DFT results

SevenNet-l3i5+D3(BJ) (machine-learned potential) predicts that Ba3Mg2Cu2As4 [No. 164] has a compression modulus of 53 GPa. BEEF-vdW predicts that Mg2In2Se3Te2 [P-3m1] has a calculated direct gap Eg,dir of 1.233 eV.